Computed values

first intermediate in the aqueous cleavage of the Si-O bond of Si(OPO(OH)2)(OSiH3)2-OSiH3 (a cluster model of SiO2) by HF with H3O⁺, 3 further explicit waters, etchant at 1 mol/L, its parts already together, associative path; at this point: adduct by B3LYP-D4/C-PCM → Si(central)–O(leaving) bond length 1.753 Å, interatomic distance between Si and F in the new bond 1.758 Å, new bond–leaving group bond angle 177 deg
second intermediate in the aqueous cleavage of the Si-O bond of Si(OH)3-OSiH3 (a cluster model of SiO2) by two HF, 3 further explicit waters, etchant at 1 mol/L, its parts already together, associative path; at this point: adduct by B3LYP-D4/C-PCM → Si(central)–O(leaving) bond length 1.862 Å, interatomic distance between Si and F in the new bond 1.702 Å, new bond–leaving group bond angle 178 deg